CdMg4O5(010) surface in No. 71 (slab thickness = 8.8 Å) was studied in PBE+D3, where its electron affinity equals 2.69 eV.
silver hydrogen difluoride(10-10) surface in No. 166 (slab thickness = 5.6 Å) was studied in GGA-PBE, where its electron affinity equals 5.34 eV.
aluminium nitride(110) surface in No. 225 (slab thickness = 21.5 Å) was studied in LAK, where its electron affinity equals 2.97 eV. In the lab, AlN (wurtzite, P63mc) shows an electron affinity of 1.9 eV (298 K).
GeO4Sn(100) surface in No. 31 (slab thickness = 4.6 Å) was studied in GGA-PBE, where its electron affinity equals 6.69 eV.
magnesium metagermanate(100) surface in No. 12 (slab thickness = 12.4 Å) was studied in revPBE, where its electron affinity equals 4.51 eV.
cobalt diphosphide(010) surface in No. 14 (slab thickness = 11.1 Å) was studied in r2SCAN0 (remark: doubtful: the step to a band edge, which was taken from another method's bands, may not hold here), where its electron affinity equals 4.80 eV.
Ca4OPSb(100) surface in No. 107 (slab thickness = 4.5 Å) was studied in LDA, where its electron affinity equals 0.64 eV.
The (11-20) surface of Zn2SeTe in P3m1 (6.3 Å film) was studied in GGA-PBE, where its electron affinity equals 3.60 eV.
The (100) surface of Zn3O2S in Imm2 (3.5 Å film) was studied in PBE+D3(BJ), where its electron affinity equals 3.61 eV.
The (100) surface of TaNO in C2/m (6.2 Å film) was studied in LDA, where its electron affinity equals 5.27 eV.
AsIMg2(11-20) surface in No. 160 (slab thickness = 4.5 Å) was studied in GGA-PBE, where its electron affinity equals 3.34 eV.
The (11-20) surface of CdSiNSb in P3m1 (3.9 Å film) was studied in HSE, where its electron affinity equals 3.02 eV.
The (11-20) surface of Cd2Zn3S3Se2 in R3m (3.9 Å film) was studied in LDA, where its electron affinity equals 3.76 eV.
A sheet of magnesium tetrahydroaluminate in No. 164 (3 monolayers) was studied in r²SCAN, where its electron affinity equals 2.91 eV.
AlGa2P3(11-20) surface in No. 156 (slab thickness = 7.7 Å) was studied in HSE06@PBE, where its electron affinity equals 4.00 eV.
A sheet of Mo2Se7TeTi2 was studied in HSE (remark: doubtful), where its electron affinity equals 5.59 eV.